r²SCAN + transition-state theory with r²SCAN vibrations gives the osmium vacancy at the silicon-terminated (111) face of OsSi in the CsCl structure (ideal cut, lowest-energy termination) (remark: this method missed its lab check on pure metals' adatoms; a lower path may exist; uses lower magnetic states in which it wasn't relaxed; this ideal face wouldn't be stable in equilibrium) a log10 of the defect's own diffusion coefficient in cm²/s at 300 °C of -28.2, a log10 of the surface mass-transport diffusivity δD in cm³/s at 100 °C (stoichiometric crystal) of -59.3, a log10 of the surface mass-transport diffusivity δD in cm³/s at 300 °C (stoichiometric crystal) of -42.7 and a log10 of the surface mass-transport diffusivity δD in cm³/s at 400 °C (stoichiometric crystal) of -38.1.
ωB97M-V//ωB97X-D3(BJ) gives the gas-phase dissociation Ga(MeCp)Me → GaMe + MeCp (remark: not checked against measurements) a bond dissociation energy at 0 K of 1.11 eV.